Simulation summary

* wurtzite GaN [P63mc], Mn on Ga's site next to Zn on Ga's site, charge +1, spin 1, about Cs symmetry, nucleus: Ga with 4 N at 1.90 to 2.04 Å, 3.22 Å from the atom with the most spin, mean of 2 alike: DD-PBE0 on HSE06 geometries (remark: the isotropic part lacks core polarization) Fermi contact term for ⁶⁹Ga 23.0 MHz, axial hyperfine coupling constant b of ⁶⁹Ga (with A∥ = a + 2b) 1.85 MHz
* beta-gallium sesquioxide, pair made of Ga-site Ca and Ga-site Li, charge 0, spin 1/2, on the Ga site with 4 O at a mean 1.84 Å and the Ga site with 6 O at a mean 2.00 Å, about C1 symmetry, nucleus: Ga with 5 O at 1.87 to 2.04 Å, 3.95 Å from the atom with the most spin: DD-PBE0 on HSE06 geometries (remark: the isotropic part lacks core polarization) Fermi contact term for ⁶⁹Ga -6.05 MHz, axial hyperfine coupling constant b of ⁶⁹Ga (with A∥ = a + 2b) 0.48 MHz
* zinc-blende gallium monophosphide [F-43m, No. 216], Ga-site Li, charge -1, spin 1/2, about C3v symmetry, nucleus: Ga with 4 P at 2.33 to 2.38 Å, 6.01 Å from the atom with the most spin, mean of 3 alike: r2SCAN on HSE06 geometries (remark: rough, as it's sensitive to the k-mesh; the isotropic part lacks core polarization; in a test radical the isotropic part was over 25% off the all-electron value) Fermi contact term for ⁶⁹Ga 2.56 MHz, axial hyperfine coupling constant b of ⁶⁹Ga (with A∥ = a + 2b) 3.87 MHz
* zinc-blende GaAs [F-43m], Ga on As's site next to Ga on As's site, charge 0, spin 1, about Cs symmetry, nucleus: Ga with 3 As at 2.44 to 2.52 Å and 1 Ga at 2.56 Å, 2.56 Å from the atom with the most spin, mean of 2 alike: PBEsol on HSE06 geometries (remark: the ground state is unsure; not a gapped ground state in this method; the isotropic part lacks core polarization) Fermi contact term for ⁶⁹Ga 21.6 MHz, axial hyperfine coupling constant b of ⁶⁹Ga (with A∥ = a + 2b) 3.34 MHz